titanium monoaluminide (TiAl) in #123, random distribution of Cl on the Al sublattice, concentration 12% on the aluminum sublattice, 5.9 per 100 sites overall / PBEsol (remark: many defects may have changed form on relaxing) / typical distance from Cl to the nearest Cl 3.61 Å / typical distance from Cl to the nearest Al 2.93 Å / typical distance from Cl to the nearest Ti 2.39 Å / typical distance from Al to the nearest Al 2.75 Å / typical distance from Al to the nearest Ti 2.78 Å / typical distance from Ti to the nearest Ti 2.76 Å